First-principles data

DFT (r2SCAN) predicts that the chromium manganese iron boride Cr$_{4}$MnFeB$_{4}$ (P4/m, #83) (remark: doubtful: it includes the strain energy of another functional's geometry) has a formation energy of -0.3 eV per atom.